DFT results

[HSE06] Ni2AuZn (Cmmm, orthorhombic): mean atomic volume = 13.0 Å^3/atom
[HSE06+D3(BJ)] As4O2Se3S (P1, triclinic): mean atomic volume = 20.5 Å^3/atom
[PBEsol] Sc2AlN3 (P-3m1, trigonal), biaxial ε_∥ = -1%, (0001) plane: mean atomic volume = 10.0 Å^3/atom
[PBEsol] CaSnP2O8 (C2/m): mean atomic volume = 12.7 Å^3/atom
[PET-OMat-S (machine-learned potential)] In7P2As3Sb2 (R3m, rhombohedral), -2.25% uniaxial strain parallel to [1-100]: mean atomic volume = 30.3 Å^3/atom
[PBEsol] ordered CdS0.5Te0.5 (P-4m2, tetragonal), +2.4% uniaxial strain parallel to [100]: mean atomic volume = 29.3 Å^3/atom
[PET-OMat-S (machine-learned potential)] SmOsGe3 (I4mm, tetragonal): mean atomic volume = 20.0 Å^3/atom
[PET-OMat-S (machine-learned potential)] Y2O2Se (P-3m1): mean atomic volume = 17.5 Å^3/atom